First-principles data

An O atom (bonded to 3 Ga; 3.75 Å from the defect) at interstitial H (charge -1; as H on metal; nearest metals Zn at 1.7 Å, Ga at 1.7 Å, Zn at 2.8 Å, Ga at 3.1 Å and Ga at 3.1 Å) in amorphous Ga-Zn oxide (Ga:Zn = 5:1) was studied in r²SCAN (remark: such values missed their lab check; a learned potential made the glass; usually not the lowest form at this charge; the sign means little, as η is near 1), where its ¹⁷O C_Q equals 5.39 MHz and its EFG tensor asymmetry equals 0.92.

The point defect Cu_{i} in sinoite (disilicon dinitride oxide) (minimum-energy geometry along the jump path) was studied in r²SCAN (remark: the supercell may bias an open shell's anisotropy; not checked against measurements), where its P_min (q = 0), lowest principal value of the elastic dipole tensor Pij (P > 0 for expansion) equals 4.0 eV, its second-largest principal component of the elastic dipole tensor for charge state 0 (positive if the defect expands the lattice) equals 4.6 eV and its largest principal value of the elastic dipole tensor in charge state 0 (positive for lattice expansion) equals 5.3 eV.

Within r²SCAN with HSE06 band edges, the point defect Rh_{Zr} in hafnium zirconate [P2_1, no. 4] (chemically ordered alloy) (remark: less sure for a partly filled d or f shell; the host's gap may be too narrow) is found to have an E(1−/2−) - E_VBM of 3.60 eV, an E_CBM - E(1−/2−) of 2.11 eV, an E(2−/3−) - E_VBM of 4.01 eV and an E_CBM - E(2−/3−) of 1.70 eV.

Within r²SCAN, W on Hf's site next to Y on Hf's site in monoclinic HfO2 [P21/c] (charge +1, atom: Y with 7 O at 2.15 to 2.37 Å, part of the defect) is found to have a QTAIM atomic charge of Y in the ground state of 2.24 e.

the reaction of the OH⁻ ion with GeH(SiH3)(OH)-H (a cluster model of SiGe) in water that breaks the Ge-H bond (3 additional explicit water molecules, 1 M etchant, associative mechanism) was studied in PBE0-D3(BJ)/SMD//B3LYP-D4 (remark: this method missed its lab check; rough, as its top isn't a saddle; ωB97M-V's barriers for Ge and SiGe are far above those from measured etch rates), where its per-bond log10 TST rate (rate in s⁻¹) for 1 M etchant at T = 25 °C equals -4.0.

Within rev-vdW-DF2, the reaction SiH4* → SiH3* + H* on Ni/Si-terminated NiSi(111) precovered with 6.9 Cl per nm² (1.16 nm² cell) (remark: not checked against measurements; the layer rearranges into a higher form than its reference, and a lower one may exist) is found to have a ΔrE for separately adsorbed species of -0.14 eV.

Within r²SCAN on HSE06 geometries, Ti_{Zr}–O_{i} in m-zirconium oxide (charge -1, spin 1/2, about C1 symmetry, nucleus: Zr with 7 O at 2.06 to 2.28 Å, 3.2 Å from the atom with the most spin) (remark: this charge is never the stable one; the isotropic part lacks core polarization; in a test radical the isotropic part was over 25% off the all-electron value) is found to have a Zr-91 spin-dipolar hyperfine constant A_dip (A∥ = A_iso + 2A_dip) of 0.23 MHz.

Within DD-PBE0 on HSE06 geometries, Ge_{Ga}–N_{O} in β-gallia (charge state +1, S = 1/2, at the Ga site coordinated by 4 O (mean bond length 1.84 Å) and the O site coordinated by 3 Ga (mean bond length 1.87 Å), approximately C1 symmetry) is found to have a spin population summed over all Ga atoms of -0.01 electrons, a spin population summed over all Ge atoms of 0.00 electrons, a spin population summed over all N atoms of 0.87 electrons and a spin population summed over all O atoms of 0.14 electrons.

Within ωB97M-V//ωB97X-D3(BJ), gaseous W(CH3O)4Cl is found to have a 2S+1 (ground state) of 2.

The point defect Tc_{Si} in zincblende SiGe (an ordered alloy, charge 0, spin 1/2, about D2d symmetry, nucleus: Si with 4 Ge at 2.40 Å, 7.84 Å from the atom with the most spin, mean of 4 alike) was studied in HSE (remark: the isotropic part lacks core polarization), where its ²⁹Si Fermi contact term equals -0.92 MHz and its anisotropic HF interaction constant b for ²⁹Si (defined by A∥ = a + 2b) equals -0.12 MHz.

Within HISS, the point defect N_{i} in bixbyite indium sesquioxide [Ia-3, no. 206] (net spin moment: 1 μB for charge +4, 0 μB for charge +3, metastable defect configuration for charge +3) (remark: the same atoms are lower as another defect; such barriers missed their lab check, and real ones can be far lower) is found to have an electron capture barrier Eb (classical, CCD, initial charge state q = +4) of 0.06 eV and a Marcus activation energy for electron capture by the defect in charge state +4 of 0.08 eV.

Rh interstitial in a-ZrO2 (defect charge +2, EF at mid-gap, mean over cells (lowest-energy site in each)) was studied in DD-PBE0 on r²SCAN geometries (remark: not checked against measurements; a learned potential made the glass), where its solution energy (atomic Rh reference) equals -3.64 eV.